Task: estimate the PET-OMat-S (machine-learned potential) result for TaW2C2 (No. 194).
Answer: formation energy per atom -0.07 eV/atom